Simulation summary

r²SCAN+rVV10 run on BaAu2SiS4 [#23] finished: calculated Eg = 1.13 eV
r²SCAN+rVV10 run on Y2TeSe [R3m] finished: calculated Eg = 0.00 eV
DFT-HSE06 run on Li2Cu4S3 [C2/m] finished: calculated Eg = 0.95 eV
DFT-HSE06 run on Hg4CdSe5 [P3m1] finished: calculated Eg = 0.09 eV
DFT-HSE06 run on CsGeF5 [Imma] finished: calculated Eg = 7.90 eV
DFT-r2SCAN run on VMnB [#189] finished: calculated Eg = 0.00 eV
DFT-HSE06 run on Pa2BeSi3 [#25] finished: calculated Eg = 0.00 eV
DFT-HSE06 run on Ba2SrS3 [#71] finished: calculated Eg = 3.18 eV
DFT-HSE06 run on Na2Y(CO3)2(OH) [#15] finished: calculated Eg = 6.73 eV
DFT-r2SCAN run on La2PtCuAs2O2 [#115] finished: calculated Eg = 0.00 eV
DFT-r2SCAN run on Ir2FeGa [#123] finished: calculated Eg = 0.00 eV
r²SCAN+rVV10 run on Y2Sb2O [#12] finished: calculated Eg = 0.00 eV
DFT-HSE06 run on Li4GeTcO6 [#5] finished: calculated Eg = 3.36 eV
DFT-HSE06 run on LiAuSe [#70] finished: calculated Eg = 2.34 eV
DFT-HSE06 run on Li4MnSbO6 [#5] finished: calculated Eg = 2.82 eV
DFT-HSE06 run on Sr2(O2)F2 [#12] finished: calculated Eg = 5.04 eV
DFT-HSE06 run on Ba4As2ICl [#10] finished: calculated Eg = 1.66 eV
r²SCAN+rVV10 run on C3H5N3O2 [#33] finished: calculated Eg = 4.82 eV
DFT-HSE06 run on La2AlVO6 [#14] finished: calculated Eg = 2.77 eV
r²SCAN+rVV10 run on Ba6Ge2ON [#225] finished: calculated Eg = 0.00 eV
DFT-HSE06 run on Ba2ZnTcO6 [#225] finished: calculated Eg = 1.39 eV
DFT-HSE06 run on Cr2Ge2O7 [C2/m] finished: calculated Eg = 4.27 eV
DFT-HSE06 run on BiRu2O6 [P-31m] finished: calculated Eg = 0.63 eV
DFT-r2SCAN run on ordered Ta0.5Nb0.5W7 [#65] finished: calculated Eg = 0.00 eV